| Formula | Symmetry | Theory | Result |
|---|---|---|---|
| Ag$_{4}$Co$_{2}$F$_{9}$ | #15 | r²SCAN+U | ΔE$_{f}$ -1.64 eV/atom |
| SrHfF$_{6}$ | #67 | HSE | calculated band-gap energy 9.64 eV |
| Zr$_{8}$Fe$_{2}$Ni | #12 | r²SCAN | average atomic basin volume of zirconium from Bader analysis 18.4 Å³; average atomic basin volume of iron from Bader analysis 22.1 Å³; average atomic basin volume of nickel from Bader analysis 23.6 Å³ |
| CsRaSiO$_{3}$(OH) | #4 | r²SCAN | electron DOS mass m$_{de}$ 0.41 m_0; effective conduction band density of states (300 K) 6.7e+18 cm^-3; spacing of the two lowest CBs 0.87 eV; effective mass of holes 4.9 m_0; valence band DOS mass 4.9 m_0; effective DOS N$_{v}$ (T = 300 K) 2.8e+20 cm^-3 |
| SrGeS$_{2}$ | #6 | r²SCAN | shear modulus of elasticity 29.2 GPa; elastic modulus 72.7 GPa; Poisson's ratio ν 0.25; mass density 3.96 g/cm³; inverse volume compressibility 47.1 GPa; A$_{U}$ 0.61 |
| MgWO4 | I41/amd | r²SCAN shifted to the HSE06 gap | direct absorption edge (α = 1 μm⁻¹) 6.24 eV; calculated excess of the optical onset over the energy gap 0.17 eV; direct absorption edge (α = 10 μm⁻¹) 6.51 eV; direct optical absorption coefficient α at λ = 589 nm 0.00 per μm; ideal solar conversion efficiency of a 0.5 micron thick PV cell without phonon-assisted absorption 0.0 % |
| C7H13InO2 | P-1 | r²SCAN+rVV10 | nearest-neighbour bond length d(H–C) 1.08 Å; nearest-neighbour bond length d(C–O) 1.26 Å; nearest-neighbour bond length d(In–C) 2.14 Å |
| HfZrCu$_{2}$Si$_{4}$ | #99 | r²SCAN | volume 15.3 Å³/atom |
| Ca$_{2}$Pt$_{4}$AuSi$_{3}$ | #115 | r²SCAN | nearest-neighbour bond length d(Pt–Si) 2.29 Å; nearest-neighbour bond length d(Pt–Au) 2.65 Å; nearest-neighbour bond length d(Ca–Pt) 3.09 Å |
| Hf$_{6}$C$_{3}$ON$_{2}$ | #12 | r²SCAN | reflectivity for light of wavelength 450 nm 23 %; reflectivity for light of wavelength 550 nm 57 %; reflectivity for light of wavelength 633 nm 69 %; reflectivity for light of wavelength 650 nm 71 % |
| C$_{8}$H$_{4}$F$_{3}$NO$_{3}$ | #62 | r²SCAN+rVV10 | energy above the ground-state hull 431 meV/atom; energy of cohesion 5.07 eV/atom; mass density 1.85 g/cm³ |
| MnV$_{2}$O$_{4}$ | #88 | r²SCAN+U | electron effective mass m* 19.00 m_0 |
| La2B3Br | P-6m2 | r²SCAN | volume-normalized absorption cross section of a small nanosphere in water (400–700 nm) 18 μm²/μm³; volume-normalized absorption cross section of a small nanosphere in water (700–1350 nm) 7.7 μm²/μm³ |
| Au3InTiTe4 | P-43m | r²SCAN+rVV10 | calculated direct gap E$_{g}$,dir with spin-orbit coupling included 1.28 eV |
| LiBBr4 | P-42c | r²SCAN+rVV10 | average net Bader charge per Li atom 0.89 e; average net Bader charge per B atom 1.52 e; average net Bader charge per Br atom -0.60 e |
| V$_{3}$Rh$_{3}$Ir$_{2}$ | #71 | r²SCAN | reflectivity for light of wavelength 450 nm 68 %; reflectivity for light of wavelength 550 nm 67 %; reflectivity for light of wavelength 633 nm 67 %; reflectivity for light of wavelength 650 nm 67 % |
| Zr$_{2}$Ga$_{2}$Al | #12 | r²SCAN | shear modulus of elasticity 75.2 GPa; elastic modulus 187 GPa; Poisson's ratio ν 0.24; mass density 6.33 g/cm³; inverse volume compressibility 120 GPa; A$_{U}$ 0.48 |
| Ti2CuSb3 | P-4m2 | r²SCAN | real part of the dielectric function at 633 nm 9.1; optical dielectric constant (imaginary part, 633 nm) 18 |
| VO | #59 | HSE | calculated E$_{g}$ (direct) 3.63 eV |
| BaCu$_{2}$F$_{6}$ | #11 | r²SCAN | volume 14.7 Å³/atom |
| TlTe$_{2}$O$_{6}$ | #227 | r²SCAN | nearest-neighbour bond length d(Te–O) 1.97 Å; nearest-neighbour bond length d(Tl–O) 3.19 Å |
| La$_{6}$C$_{2}$NSe$_{3}$ | #12 | r²SCAN | imaginary part of the interband dielectric function at 0.5 eV 0.63; imaginary part of the interband dielectric function at 0.75 eV 0.15; imaginary part of the interband dielectric function at 1 eV 0.92; imaginary part of the interband dielectric function at 1.25 eV 3.3; imaginary part of the interband dielectric function at 1.5 eV 5.2; imaginary part of the interband dielectric function at 2 eV 4.2 |
| Cd7P10 | Fdd2 | r²SCAN | average atomic basin volume of cadmium from Bader analysis 20.8 Å³; average atomic basin volume of phosphorus from Bader analysis 22.6 Å³ |
| Y$_{4}$RuZn | #15 | r²SCAN | average net Bader charge per Y atom 1.18 e; average net Bader charge per Ru atom -2.54 e; average net Bader charge per Zn atom -2.17 e |
| RbBaAg$_{2}$Te$_{4}$ | #107 | r²SCAN+rVV10 | average atomic basin volume of rubidium from Bader analysis 27.8 Å³; average atomic basin volume of silver from Bader analysis 21.5 Å³; average atomic basin volume of barium from Bader analysis 27.0 Å³; average atomic basin volume of tellurium from Bader analysis 39.0 Å³ |
| Ba$_{3}$Ce$_{2}$PuO$_{9}$ | #164 | HSE | calculated band-gap energy 3.00 eV |
| CsKNi(CN)$_{4}$ | #15 | r²SCAN | 5p-projected electron count per Cs site in the occupied bands 6.0; occupied Cs 5p band center relative to the valence band maximum -6.95 eV; 3p-projected electron count per K site in the occupied bands 6.0; occupied K 3p band center relative to the valence band maximum -12.17 eV; 3d-projected electron count per Ni site in the occupied bands 8.6; occupied Ni 3d band center relative to the valence band maximum -1.30 eV |
| AgGaAl | C2/m | r²SCAN | ΔE$_{f}$ 0.04 eV/atom |
| CsTl(BH$_{4}$)$_{2}$ | #166 | r²SCAN+SOC | spin-orbit-induced spin splitting in the valence band 0.00 meV; valence-band spin-splitting coefficient α 0.00 eV Å; magnitude of the conduction-band spin splitting 0.00 meV; conduction-band spin-splitting constant α 0.00 eV Å |
| Y$_{3}$IrO$_{7}$ | #11 | r²SCAN | m$_{e}$* along b 2.5 m_0; electron effective mass along [100] 4.0 m_0 |
| MgIrP | P21/c | r²SCAN | average atomic basin volume of magnesium from Bader analysis 5.7 Å³; average atomic basin volume of iridium from Bader analysis 24.3 Å³; average atomic basin volume of phosphorus from Bader analysis 16.4 Å³ |
| KNp$_{4}$O$_{12}$ | #12 | r²SCAN+U | ΔE$_{f}$ -2.89 eV/atom |